compound, case, method, remark, "log10 of the net rate per site in s⁻¹, ignoring competing reactions (250 °C)", "log10 of the net rate per site in s⁻¹, ignoring competing reactions (400 °C)", "log10 of the net rate per site in s⁻¹, ignoring competing reactions (550 °C)"
hydroxylated SiO2(101) in the α-cristobalite phase with 4.9 single (Q³) silanol sites per nm², "reaction O-[C3H9Si]* + MoO2Cl2 → O-MoOCl2(O[C3H9Si])* at a full inhibitor layer of (dimethylamino)trimethylsilane (bound by SiMe3(NMe2) + H* → SiC3H9* + C2H7N; 2.5 per nm²), less one molecule per cell,, 1.63 nm² cell, gas at 10 Pa", transition-state theory on r2SCAN+rVV10, "not checked against measurements; the product can fall back, so it assumes a further step that takes 1 s; with estimated vibrations", -14.1, -11.2, -11.0